Formula; Symmetry; System; Method; Remark; Result
FePdNi2; Pmm2; -; PBEsol; -; net magnetic moment μ 1.15 μB per atom
FeBr2; -; sheet, two layers, turned 180°, Br over Br; rev-vdW-DF2; -; net magnetic moment μ 1.33 μB per atom
Bi2Te2Se; -; 2D sheet, 2L, θ = 180°, Te atop Te; rSCAN; -; ionization energy 5.41 eV
GaInSSe; -; 2D sheet, 180°-twisted bilayer, S-on-Ga stacking; PBE+D3(BJ); -; interlayer binding energy of the bilayer 0.287 J m⁻²
Si4C2SnGe; Pm, monoclinic; superlattice with 3/3 periodicity; PBE; -; "average nearest-neighbor distance around Ge (CN = 3) 2.108 Å; average nearest-neighbor distance around Sn (CN = 3) 2.224 Å"
AlScB2N4; P3m1, trigonal; superlattice with 1/1 periodicity; PBEsol; -; ΔEf -0.92 eV atom⁻¹
GaInYScN4; R3m, rhombohedral; superlattice with 1/1 periodicity; optB88-vdW; -; directional harmonic mean hole mass ⟨1/mh*⟩⁻¹ 0.614 mₑ
Pt2STe; -; sheet, two layers, parallel, S over Te; LDA; doubtful; electron work function 4.85 eV
CoPd; R-3m; 1 + 1 superlattice; PBEsol; -; volume per atom 12.8 A^3/atom
Lu2ScLaO6; P3m1, trigonal; superlattice with 1/1 periodicity; PBE; -; directional harmonic mean hole mass ⟨1/mh*⟩⁻¹ 1.367 mₑ
Mg3AsP; P3m1, trigonal; superlattice with 1/1 periodicity; PBEsol; -; average electron effective mass 0.32 mₑ
PdPtAu2; P-6m2; 2 + 2 superlattice; PBEsol; -; density of states within about 0.4 eV of the Fermi energy 0.644 states/eV per atom
Pt2Ti2GeSi; P-4m2, tetragonal; -; revTPSS; -; directional harmonic mean hole mass ⟨1/mh*⟩⁻¹ 0.714 mₑ
OsAsP; P2/m, monoclinic; superlattice with 1/1 periodicity; LDA; -; directional harmonic mean hole mass ⟨1/mh*⟩⁻¹ 0.299 mₑ
Ga3Al3P4As2; Cm, monoclinic; superlattice with 1/1 periodicity; MACE-MPA-0 (machine-learned potential); -; ΔEf -0.49 eV atom⁻¹
Sr2ZrTiO6; P4/mmm; 2 + 2 superlattice; PBEsol; doubtful; directional harmonic mean hole mass ⟨1/mh*⟩⁻¹ 1.349 mₑ